First-principles data

- L12 VCo<sub>3</sub>, H<sub>i</sub> center: r2SCAN E<sub>bind</sub> (single H interstitial) -0.02 eV, volume occupied by a single inserted H atom 1.1 Å^3, ΔM<sub>tot</sub> of the cell on adding one H atom -0.93 μB, drop in the cell's total magnetization with one H atom added 0.93 μB
- CuAsTe (space group Pnma), (100) surface: RPBE (remark: on (100), next to Cu and Te) RPBE energy barrier for dissociative chemisorption of O<sub>2</sub>(g) 1.05 eV
- Zr<sub>2</sub>Si<sub>3</sub>(112) surface (space group Pmmn): PBEsol surface formation energy 1.79 J/m^2
- KIn3Te5 (space group P213): r²SCAN+rVV10 magnetic moment 0.00 μB per atom